DFT results

According to HSE06, the (11-20) facet of ordered CaCuAs0.5Sb0.5 (P-6m2) (thickness t = 6.4 Å) has an IP of 4.56 eV.